Calculated properties

Task: estimate the r2SCAN meta-GGA result for Ta3AlC2 (P63/mmc).
Answer: surface energy of the lowest termination of the easiest face at the C-rich limit 2.28 J/m² and work function of the lowest termination of the easiest face at the C-rich limit 3.87 eV

Q: What does r2SCAN meta-GGA give for V₂BC (Cmcm)?
A: The surface energy of the lowest termination of the easiest face at the C-rich limit is 1.56 J/m² and the work function of the lowest termination of the easiest face at the C-rich limit is 4.00 eV.